crystal  symmetry  case  theory  remark  result
PdAgO2  Pmmm  (001) biaxial strain, ε = -2%  MACE-MPA-0 (machine-learned potential)  -  lowest zone-center optical phonon frequency (negative if imaginary) 98.26 cm^-1
ZrGe  Cmcm  -  PBEsol  -  lowest zone-center optical phonon frequency (negative if imaginary) 102.5 cm^-1
Mg2CuSn  P4/mmm  on the lattice of Mg2AuSn  r²SCAN  doubtful  average vF 10.42 10⁵ m/s
Ti2InN  P6_3/mmc  -  PBEsol  -  lowest zone-center optical phonon frequency (negative if imaginary) 67.59 cm^-1